DFT results

DFT (r2SCAN) predicts that Mg3Ga4O9 [C2/m] has a self-trapping energy E_ST of a hole of 0.82 eV and a depth of the hole polaron level of 1.97 eV.